Calculated properties

DFT (PBEsol) gives Hf at the coincidence interface of Mo(110) with N-terminated TiN(111) (one solute atom per 0.98 nm², matched at 14:13 surface cells, rotated by 0.8°, TiN strained by 0.2% and -2.7%) (remark: the same calculation in r2SCAN missed its lab check; an idealized interface, with no sites tried inside the TiN; the fracture surfaces are metastable) a Rice-Wang ΔW_sep per solute, solute retained on the cleaved Mo surface (< 0 embrittling) of 0.26 eV. ωB97M-V/C-PCM//B3LYP-D4 predicts that the wet-etch step in which aqueous F⁻ together with NH4⁺ breaks the Si-N bond of Si(CH3)(NH2)2-NHSiH3 (cluster model for SiCN) (associative mechanism, 3 additional explicit waters, preformed etchant complex at 1 mol/L) (remark: this method missed its lab check) has a Gibbs free energy of the fourth transition state (Si-N bond cleavage) relative to the separated reactants at 25 °C of 35.0 kJ mol⁻¹ and a product-complex free energy at 25 °C, referenced to the free reactants of -29.4 kJ mol⁻¹. DFT (PBEsol) predicts that the band of the Hf-N stretch of N bonded to two C, Hf and Ru (mixed with the skeletal bend at N bonded to two C, Hf and Ru; one mode per cell) at the reacting site after the step Hf(NMe2)4 → Hf(NMe2)3* + NMe2* on O/Ru(0001) at θ = 1/4 ML, hcp hollow sites, (2×2) (1.0 nm² per periodic cell) (remark: the product may have lower forms) has a mean bond distance of the stretching bonds of 2.132 Å. harmonic transition-state theory on optB88-vdW//rev-vdW-DF2 gives the reaction MoF6* + SiI3* → MoF5* + SiFI3* on Si-terminated hexagonal MoSi2(10-11) (remark: the same calculation in rev-vdW-DF2 missed its lab check on barriers; the surface itself rearranges; a much lower path may exist; only an estimate, as no saddle converged; further bonds break past the saddle) a lg(k_rev/s⁻¹) at 300 °C, site-normalised, unit coverages of -2.2. r2SCAN with semicore states predicts that an O atom (bonded to 2 Ga and 2 Zn at 1.87 to 2.05 Å) in amorphous In-Ga-Zn oxide (In:Ga:Zn = 1:3:6) (defect-free, quenched sample 7) (remark: such values missed their lab check; a learned potential made the glass; the sign means little, as η is near 1) has an electric quadrupole coupling constant C_Q of the O-17 nucleus of 3.46 MHz. r2SCAN meta-GGA predicts that an additional Br atom in a-W2N (strongest binding site per cell, averaged across cells) (remark: a most stable site has a host atom moved to another place, and a lower one may have been missed; a learned potential made the glass) has a minimum Br–host separation of 2.54 Å and a CN of Br of 6.3. HSE06 hybrid DFT predicts that manganese on the zirconium site (Mn_Zr) in monoclinic ZrO2 (charge +2, spin 1/2, about C1 symmetry, nucleus: Mn with 6 O at 1.84 to 2.00 Å, part of the defect and with the most spin) (remark: not checked against measurements; the ground state is unsure; may be spin-contaminated) has an e²Qq/h (⁵⁵Mn) of 26.6 MHz and a quadrupole asymmetry parameter of 0.36. r2SCAN with HSE06 band edges predicts that platinum on the zinc site (Pt_Zn) in zincblende ZnS (best-case growth conditions for incorporation, μ_Pt = -0.2 eV and μ_Zn = -1.07 eV with the elemental standard states as zero) (remark: not checked against measurements) has an E_f(q = +1, EF = E_VBM) of 1.40 eV, an E_f(q = 0, EF = E_VBM) of 2.32 eV, an E_f(q = -1, EF = E_VBM) of 4.31 eV, an E_f(q = -2, EF = E_VBM) of 7.11 eV and an energy of defect formation with the Fermi level at the gap centre of 2.32 eV. transition-state theory on RPBE predicts that an isolated In adatom at the A-type step (square microfacet) of Co(0001) (remark: the same calculation in r2SCAN+rVV10 missed its lab check on barriers) has a step-down hop rate per path at 25 °C of 3.5e+06 s⁻¹, a step-down hop rate per path at 100 °C of 3.8e+07 s⁻¹, a step-down hop rate per path at 250 °C of 5.7e+08 s⁻¹ and a step-down hop rate per path at 400 °C of 2.6e+09 s⁻¹. r2SCAN+rVV10//rev-vdW-DF2 gives an adlayer of Me-amd on Al/Cu-terminated θ-CuAl2(101) (1.41 nm² cell, Me-amd: N,N'-dimethylacetamidinate) (remark: not checked against measurements; the surface itself rearranges; at best metastable in rev-vdW-DF2) an average formation energy per adsorbate at a coverage of 3.6 nm⁻², relative to gas-phase CH4, NH3 and H2 of 3.71 eV. r2SCAN on HSE06 geometries gives N on O's site next to S on O's site in beta-Ga2O3 [C2/m] (charge 0, spin 1/2, on the O site with 3 Ga at a mean 1.91 Å and the O site with 3 Ga at a mean 1.87 Å, about C1 symmetry, nucleus: O with 3 Ga at 1.85 to 1.97 Å, 2.64 Å from the atom with the most spin) (remark: this charge is never the stable one; in a test radical the isotropic part was over 25% off the all-electron value) a ¹⁷O A_iso of -25.1 MHz and an electron–nuclear dipolar coupling constant T for ¹⁷O (A∥ = A_iso + 2T) of -12.0 MHz. r2SCAN+rVV10 on r2SCAN geometries predicts that the recoil ejection of SiO from the surface of initially bare β-Si3N4(10-10), then modified (2 N replaced by 3 O: 0.8 per nm²) (kick along the outward normal to the group SiO as a whole with ligands that it shared with its neighbours, which has 3 Si-N and 1 O-Si bonds to the surface and whose Si lies 1.21 Å below the highest atom, 1.32 nm² cell at 0 K) (remark: not checked against measurements) has an energy cost of removing a neutral SiO group with both fragment and surface held rigid of 12.23 eV. LAK on r2SCAN geometries predicts that an O atom (bonded to 1 In and 2 Ga; 3.72 Å from the defect) (the lower in coupling of 2 such) at interstitial H (charge -1; as a hydroxyl; nearest metals In at 2.4 Å, Ga at 2.6 Å, In at 2.8 Å, Ga at 3.1 Å and Ga at 3.3 Å) in a-InGaO (In:Ga = 1:1) (remark: such values missed their lab check; a learned potential made the glass; metals trap two of the electrons, and in HSE06 such forms are almost never as stable as charge +1) has an electric quadrupole coupling constant C_Q of the O-17 nucleus of 3.82 MHz. harmonic transition-state theory on rev-vdW-DF2 gives the reaction Rh(C2H4)2(Cp)* + O* → Rh(C2H4)2* + cyclo[CH(O)CHCHCHCH]* on Rh(111) precovered with 5.1 O per nm² (slab cell with a surface area of 1.57 nm²) (remark: this method missed its lab check on clean surfaces' barriers; only an estimate, as no saddle converged; may be too fast, as any rise to the separated fragments isn't counted) a log10 of the forward reaction rate per site in s⁻¹ at unit coverages and 200 °C of -0.9, a log10 of the forward reaction rate per site in s⁻¹ at unit coverages and 300 °C of 1.6 and a log10 of the forward reaction rate per site in s⁻¹ at unit coverages and 400 °C of 3.3. rev-vdW-DF2 predicts that inward diffusion of C at the Si/Ti-terminated C54-TiSi2(131) surface (axes a < b < c, 1.4 C atoms/nm², from its most stable site on the surface to that up to 2.15 Å deep) (remark: not checked against measurements; the highest saddle may be that of a move along the surface; rough, as the saddle is mainly a motion of other atoms; the saddle leads to a state with a displaced host atom) has a ΔZPE‡ of -0.02 eV and a preexponential factor A at 300 °C of 5.7e+12 s⁻¹. rev-vdW-DF2//r2SCAN+rVV10 gives initially clean Au(100) after adsorption of 23.8 H atoms per nm² (1.34 nm² slab cell) (remark: a rebuilt layer, which a real surface needn't reach; r2SCAN+rVV10 missed its lab check on level shifts) an electron work function of 5.09 eV and a shift in work function (ΔΦ) caused by the surface modification of -0.22 eV. r2SCAN meta-GGA predicts that a titanium interstitial (Ti_i) in 4H-SiC (4H polytype, charge +4, atom: C with 4 Si at 1.94 to 2.11 Å and 1 Ti at 1.97 Å, 2.0 Å from the defect) has a C Bader charge q (ground state) of -2.41 e and a defect-induced change in the Bader charge on carbon of 0.32 e. LC-ωPBE-D3(BJ)/SMD//B3LYP-D4 predicts that the aqueous oxidation of the Si-B bond of SiH2(OH)-BH3⁻ (a cluster model of boron-doped silicon) by peracetic acid with HF (3 additional explicit water molecules, 1 M preassociated etchant, single-step oxidation) (remark: this method missed its lab check; another of the molecules may react from a side branch more easily) has a largest free energy barrier at 25 °C measured from the reactants or any preceding minimum of 120.2 kJ mol⁻¹ and a lg(k/s⁻¹) per bond from Eyring theory at 25 °C and c(preassociated etchant) = 1 mol/L of -8.3. r2SCAN with semicore states predicts that an In atom (bonded to 5 O at 2.11 to 2.30 Å) in a-InZnO (In:Zn = 2:1) (melt-quench model no. 3, without defects) (remark: such values missed their lab check, which had only other elements; a learned potential made the glass) has a C_Q(¹¹⁵In) of -93 MHz. r2SCAN meta-GGA gives aluminum-vacancy-assisted migration of aluminum-site titanium in cubic AlAs (path: the lowest for long-range travel, charge -2) (remark: not checked against measurements) a migration barrier of 1.69 eV, a ΔVm (> 0 if the migration barrier rises under compression) of -3.4 Å3, a dE_m/dε for in-plane biaxial strain, (001) plane (ε > 0 in tension, min. over orientations) of -19 meV/%, a strain derivative of the migration barrier for biaxial strain in the (001) plane (tensile positive), maximum over orientations of 88 meV/%, a smallest signed change in migration barrier per unit tensile strain over all orientations, uniaxial stress along [110] of -26 meV/% and a largest (most positive) strain coefficient of the migration energy among orientations, under uniaxial tension along [110] of 65 meV/%. r2SCAN meta-GGA gives V_O near the interfaces of an Al2O3/SiO2 bilayer on Si(001) (depth 1.4 Å in a-SiO2 from interface 4, the lower face of Si(001), with 2 Si nearest neighbours) (remark: one site in one model; one charge is only metastable; includes a wider rearrangement of the stack; the same calculation in HSE06 missed its lab check) a (+2/+1) charge transition level above the Si VBM of -0.10 eV and a (+2/0) charge transition level above the Si VBM of -0.44 eV. HSE06 hybrid DFT predicts that K on Zn's site in zinc-blende ZnSe [F-43m] has a shortest K–Se separation, defect charge +1 of 3.07 Å, a Δr(K) from the lattice site, q = +1 of 1.22 Å, a shortest K–Se separation, defect charge 0 of 2.85 Å and a Δr(K) from the lattice site, q = 0 of 1.04 Å. r2SCAN meta-GGA predicts that a (1 1 0)-oriented surface of NiGa [#221] (16.3 Å thick slab, relaxed (1×1) surface cell, cleaved between planes 2.03 Å apart, both surfaces terminated by Ni and Ga) has a vacuum work function of 4.8 eV. rev-vdW-DF2 gives Al(MeCp)(CH3)2 adsorbed on Al-terminated D023-ZrAl3(110) (remark: some starts fell apart, so it may be short-lived) a nearest-neighbor distance from adsorbate Al to surface Al of 2.60 Å, a d(Al_ads–Zr_surf), shortest of 2.92 Å, a d(C_ads–Al_surf), shortest of 2.19 Å, a longest intra-adsorbate Al-C bond length of 2.27 Å and a maximum C-C bond length within the adsorbate of 1.50 Å.